DFT results

Mo/o-Hf0.5Zr0.5O2/Mo stack in short circuit ((001)-oriented Pca2_1 film, (110)-oriented metal), 8 cation planes thick, ordered alloy, bcc Mo strained to fit the film, abrupt single-domain model, polarization counted from cubic fluorite, with 1/2 O removed and 1/2 F added for each outermost cation at its top interface, polarized toward the top interface by PBEsol on r²SCAN+rVV10 geometries (remark: not checked against measurements) => Φ_n(top interface) − Φ_n(stoichiometric top interface) 0.09 eV